As5P (No. 39) / rev-vdW-DF2 / volume 22.2 Å^3/atom